DFT results

| Compound | Space group | System | Functional | Volume [Å³ per atom] |
|---|---|---|---|---|
| ScInN2 | P3m1 | -3% (0001) biaxial strain | r2SCAN meta-GGA | 14.5 |
| Ge5Si | P-3m1 | -3% biaxial strain in the (0001) plane | DFT-LDA | 21.0 |
| Fe6PtNi5 | P4/mmm | -1.6% strain applied along the [110] axis | EAM (force field) | 11.5 |
| La2AuAl3Si3 | Amm2 | at p = 1 GPa | DFT (PBEsol) | 21.1 |